{"formula": "zircon-type ZrSiO4", "case": "temperature: 600", "xc": "HSE06 hybrid DFT", "lattice thermal conductivity in its best direction at 600 K by the Boltzmann equation in HSE06 [W/(m K)]": 11.40, "mean lattice thermal conductivity with one isotope of each element at 600 K by the Boltzmann equation in HSE06 [W/(m K)]": 10.10, "share of the heat-carrying phonons' scattering that is by four-phonon collisions at 600 K by the Boltzmann equation in HSE06 [%]": 8.0, "free path beyond which half of the heat is carried at 600 K by the Boltzmann equation in HSE06 [nm]": 20.3, "lattice thermal conductivity along a at 600 K by the Boltzmann equation in HSE06 [W/(m K)]": 9.32, "lattice thermal conductivity along b at 600 K by the Boltzmann equation in HSE06 [W/(m K)]": 9.32}
{"formula": "scheelite ZrGeO4", "case": "temperature: 600", "xc": "HSE06 hybrid DFT", "lattice thermal conductivity in its best direction at 600 K by the Boltzmann equation in HSE06 [W/(m K)]": 7.52, "mean lattice thermal conductivity with one isotope of each element at 600 K by the Boltzmann equation in HSE06 [W/(m K)]": 6.71, "share of the heat-carrying phonons' scattering that is by four-phonon collisions at 600 K by the Boltzmann equation in HSE06 [%]": 4.3, "free path beyond which half of the heat is carried at 600 K by the Boltzmann equation in HSE06 [nm]": 13.5, "lattice thermal conductivity along a at 600 K by the Boltzmann equation in HSE06 [W/(m K)]": 7.52, "lattice thermal conductivity along b at 600 K by the Boltzmann equation in HSE06 [W/(m K)]": 7.52}
{"formula": "HfCa6O8", "sg": "Fm-3m, No. 225", "xc": "HSE06 hybrid DFT", "lattice thermal conductivity in its best direction at 600 K by the Boltzmann equation in HSE06 [W/(m K)]": 3.43}